Compound	Symmetry	Functional	ρ [g/cm^3]	E_coh per atom [eV atom⁻¹]	D(EF) [per eV per atom]
Cu5Y	F-43m	r²SCAN	7.95	4.10	0.568